## Ta2V3S8 [C2/m]
r2SCAN results
remark: the magnetic order is undecided
largest atomic magnetic moment: 1.94 μB
volume magnetization μ0M: 0.15 T
magnetic energy difference ΔE = E_other − EFM (lowest-energy other order): -84 meV per magnetic atom